Computed values

Within r2SCAN+rVV10, the band of the twist of CH2 bonded to C and S (mixed with the rock of CH3 bonded to C; the lower in wavenumber of 2 such; one mode per cell) at the reacting site after the step EtSH → SEt* + H* (EtSH dissociates at a bond to H) on Cu(111) (clean) (computational cell 0.9 nm² in area) (remark: the product may have lower forms) is found to have a share of the assigned vibration in the band of 45 %.
Within r2SCAN+rVV10, the band of the Si-C stretch of CH3 bonded to Si (mixed with the motion of the slab's own bonds; 4 modes per cell) on amorphous SiO2 with 4.1 Si-CH3 per nm² (computational cell 1.5 nm² in area) (remark: one small patch, and a learned potential made the glass; less sure, as it couples to atoms that were held) is found to have a share of the assigned vibration in the band of 59 %.
The band of the bend of SiH bonded to three Si (mixed with the rock of BH2 bonded to Ge and Si; the lower in wavenumber of 2 such; one mode per cell) at the reacting site after the step BH3(g) + H* → BH2* + H2(g) (at a surface Ge atom next to Si) on H:Si(001)-2×1 (computational cell 2.4 nm² in area) was studied in r2SCAN+rVV10 (remark: the product may have lower forms), where its share of the assigned vibration in the band equals 71 %.
Within r2SCAN+rVV10, the band of the antisymmetric Hf-O stretch of OH bonded to two Hf (mixed with the skeletal bend at Hf bonded to N and six O; 4 modes per cell) on aminated monoclinic HfO2(001), with 3.8 bridging NH2 and 3.8 bridging OH per nm² (computational cell 1.1 nm² in area) (remark: less sure, as it couples to atoms that were held) is found to have a share of the assigned vibration in the band of 50 %.
The band of the bend of OH bonded to Hf and Zr (mixed with the Hf-O stretch of OH bonded to Hf and Zr; the 3rd highest in wavenumber of 3 such; one mode per cell) at the reacting site after the step O-H* + HfCl4 → O-HfCl3* + HCl on hydroxylated m-ZrO2(-111) surface at a bridging OH coverage of 4.5 nm⁻² (computational cell 1.3 nm² in area) was studied in r2SCAN+rVV10 (remark: the product may have lower forms), where its share of the assigned vibration in the band equals 55 %.
The band of the twist of SiH2 bonded to I and N (mixed with the bend of NH bonded to two Si; skeletal bend at SiH2 bonded to I and N; one mode per cell) at the reacting site after the step N-H* + SiH2I2 → N-SiH2I* + HI on β-Si3N4(0001) surface terminated with 6.0 NH2 and 6.0 NH per nm² (computational cell 1.5 nm² in area) was studied in r2SCAN+rVV10 (remark: the product may have lower forms), where its share of the assigned vibration in the band equals 24 %.
Within r2SCAN+rVV10, the band of the skeletal bend at Al bonded to six O (mixed with the Hf-O stretch of O bonded to two Al and Hf; Al-O stretch of O bonded to two Al and Hf; one mode per cell) at the reacting site before the step O-H* + O-HfCl3* → (O)2HfCl2* + HCl (earlier: HfCl4 binds at O-H and loses Cl as HCl) on hydroxyl-covered (0001) face of alpha-Al2O3 with 15.3 bridged OH groups/nm² (computational cell 1.4 nm² in area) is found to have a share of the assigned vibration in the band of 32 %.
Within r2SCAN+rVV10, the band of the torsion of CH3 bonded to N (mixed with the skeletal bend at N bonded to two C, Hf and Ru; rock of CH3 bonded to N; the higher in wavenumber of 2 such; one mode per cell) at the reacting site after the step Hf(NMe2)4 → Hf(NMe2)3* + NMe2* on Ru(0001) (clean) (computational cell 1.0 nm² in area) (remark: the product may have lower forms) is found to have a share of the assigned vibration in the band of 20 %.